amorphous SiO2 with 4.1 OH per nm², (benzene)(1,3-cyclohexadiene)ruthenium adsorbed on a full inhibitor layer of (dimethylamino)trimethylsilane (bound by SiMe3(NMe2) + H* → SiC3H9* + C2H7N; 2.8 per nm²), less one molecule per cell,, 1.45 nm² cell, gas at 10 Pa | transition-state theory on optB88-vdW//r2SCAN+rVV10 (remark: not checked against measurements; one patch of a glass that a learned potential made; the slab has a lower form; with estimated vibrations) | log10 of the equilibrium fractional coverage by the intact molecule, ignoring reactions (250 °C) -6.1
amorphous Al2O3 with 7.2 OH per 100 Å² of surface, H2 adsorbed on a full inhibitor layer of 1,2,4-triazole (bound by triazole + OH* → C2H2N3* + H2O; 2.7 per nm²), 1.11 nm² cell, gas at 10 Pa | transition-state theory on HSE06-D3(BJ)//r2SCAN+rVV10 (remark: r2SCAN+rVV10 missed its lab check on layers' densities and losses; one patch of a glass that a learned potential made; the slab has a lower form) | log10 of the equilibrium fractional coverage by the intact molecule, ignoring reactions (250 °C) -9.2
clean (110) surface of tungsten, Mo(CO)6 adsorbed on a full inhibitor layer of 1,2,4-triazole (bound by triazole → C2H3N3*; 2.7 per nm²), 1.48 nm² cell, gas at 10 Pa | transition-state theory on r2SCAN+rVV10 (remark: not checked against measurements; with estimated vibrations) | log10 of the equilibrium fractional coverage by the intact molecule, ignoring reactions (250 °C) -7.5
NH2/NH-terminated amorphous Si3N4 (4.3 NH2/nm², 4.3 NH/nm²), benzaldehyde adsorbed, 1.16 nm² cell, gas at 10 Pa | transition-state theory on r2SCAN+rVV10 (remark: not checked against measurements; one patch of a glass that a learned potential made; the slab has a lower form) | log10 of the equilibrium fractional coverage by the intact molecule, ignoring reactions (250 °C) -6.0
amorphous HfO2 with 6.7 OH per nm², H2O adsorbed on a full inhibitor layer of ethanol (bound by EtOH + OH* → C2H5O* + H2O; 5.9 per nm²), 1.19 nm² cell, gas at 10 Pa | transition-state theory on rev-vdW-DF2//r2SCAN+rVV10 (remark: r2SCAN+rVV10 missed its lab check on layers' densities and losses; one patch of a glass that a learned potential made; the reference surface relaxed to a lower form) | log10 of the equilibrium fractional coverage by the intact molecule, ignoring reactions (250 °C) -3.5
clean (0001) surface of ruthenium, HfCl4 adsorbed on a full inhibitor layer of pyridine (bound by pyridine → pyridine*; 2.5 per nm²), 1.57 nm² cell, gas at 10 Pa | transition-state theory on rev-vdW-DF2//r2SCAN+rVV10 (remark: not checked against measurements; the inhibitors move aside, over an unknown barrier; with estimated vibrations) | log10 of the equilibrium fractional coverage by the intact molecule, ignoring reactions (250 °C) -4.5
clean (100) surface of TiN, MoO2Cl2 adsorbed on a full inhibitor layer of ethanol (bound by EtOH → C2H5O* + ½ H2; 6.7 per nm²), less one molecule per cell,, 1.78 nm² cell, gas at 10 Pa | transition-state theory on rev-vdW-DF2//r2SCAN+rVV10 (remark: not checked against measurements; with estimated vibrations) | log10 of the equilibrium fractional coverage by the intact molecule, ignoring reactions (400 °C) 0.0
clean (110) surface of molybdenum, tetrakis(tert-butoxo)hafnium adsorbed, 1.54 nm² cell, gas at 10 Pa | transition-state theory on r2SCAN+rVV10 | log10 of the equilibrium fractional coverage by the intact molecule, ignoring reactions (250 °C) 0.0